Crystal, Symmetry, Case, Method, Remark, Result
Ta7Nb5, Cmmm, "Zr substituting for Nb (site 3 of 3), 1 in 10", DFT (PBEsol), -, density of states within about 0.4 eV of the Fermi energy 1.367 states/eV per atom
zirconium titanium platinum silicide (ZrTi₂Pt₄Si₄), "Imm2, No. 44", -, HSE06 hybrid DFT, -, density of states within about 0.4 eV of the Fermi energy 0.214 states/eV per atom; enthalpy of mixing ΔH_mix from the Immm end members Zr₃Pt₄Si₄ and Ti₃Pt₄Si₄ 25.77 meV/atom
tetragonal Fe₂B, "I4/mcm, No. 140", "neutral B-on-Fe antisite, 24-atom simulation cell", DFT (PBEsol), -, density of states within about 0.4 eV of the Fermi energy 0.872 states/eV per atom; spin polarization around the Fermi energy -10.01 %; net μ_spin per cell 23.63 μ_B; max. atomic spin moment m_s 1.780 μ_B
Sc4GaC2Bi, P-6m2, "neutral Bi vacancy, 32-atom cell", HSE06 hybrid DFT, -, density of states within about 0.4 eV of the Fermi energy 0.272 states/eV per atom
manganese cobalt germanide (MnCo₂Ge), "Fm3̄m, No. 225", "As-for-Co substitution, 1-in-16 replacement", r2SCAN+rVV10, -, density of states within about 0.4 eV of the Fermi energy 0.359 states/eV per atom; spin polarization around the Fermi energy 39.04 %; net μ_spin per cell 42.11 μ_B; max. atomic spin moment m_s 3.345 μ_B
Mo3RuN4, P-6m2, "Nb substituting for Mo (site 1 of 4), 16.7% Nb", HSE06 hybrid DFT, doubtful: a reported test of magnetic order or of stability may not show what is said of it, density of states within about 0.4 eV of the Fermi energy 0.363 states/eV per atom
Ni₂IrGe₂Si, "P4mm, No. 99", -, OFR2, -, density of states within about 0.4 eV of the Fermi energy 0.541 states/eV per atom
titanium silicide (TiSi₂), "P3₂12, No. 153", "As-for-Ti substitution, 1-in-9 replacement", HSE06 hybrid DFT, -, density of states within about 0.4 eV of the Fermi energy 0.312 states/eV per atom
Hf-Pd-Al compound HfPd₆Al, "P4/mmm, No. 123", "neutral Al monovacancy, 32-atom simulation cell", r2SCAN+SOC, -, density of states within about 0.4 eV of the Fermi energy 0.605 states/eV per atom
Ta-Mo-Rh compound Ta₂MoRh₉, "P4/mmm, No. 123", "neutral Rh monovacancy (site 4 of 4), 48-atom simulation cell", r2SCAN meta-GGA, -, density of states within about 0.4 eV of the Fermi energy 0.609 states/eV per atom
Ru-Co-Cu compound Ru₂Co₇Cu₇, "P3m1, No. 156", -, r2SCAN meta-GGA, -, density of states within about 0.4 eV of the Fermi energy 0.635 states/eV per atom; spin polarization around the Fermi energy -36.76 %; max. atomic spin moment m_s 1.940 μ_B
NbCo3, P3m1, "neutral Co vacancy (site 5 of 5), 36-atom cell", DFT (PBEsol), not the ground state, density of states within about 0.4 eV of the Fermi energy 1.384 states/eV per atom; spin polarization around the Fermi energy -13.69 %; net μ_spin per cell 8.974 μ_B; max. atomic spin moment m_s 1.093 μ_B
tantalum vanadium silicide (TaV₂Si₆), "C222, No. 21", "neutral vanadium monovacancy, 36-atom simulation cell", r2SCAN meta-GGA, -, density of states within about 0.4 eV of the Fermi energy 0.357 states/eV per atom
Ag-Cu compound Ag₇Cu₂, "R3̄, No. 148", -, DFT (PBEsol), doubtful, density of states within about 0.4 eV of the Fermi energy 0.242 states/eV per atom
Cu2SnTe3, Cm, "As substituting for Sn, 1 in 5", r2SCAN meta-GGA, -, density of states within about 0.4 eV of the Fermi energy 0.243 states/eV per atom
Ba-Pt-Ag-Sn compound Ba₂Pt₃AgSn₄, "P4̄m2, No. 115", "Cd-for-Sn substitution (site 1 of 3), 1-in-16 replacement", r2SCAN meta-GGA, -, density of states within about 0.4 eV of the Fermi energy 0.489 states/eV per atom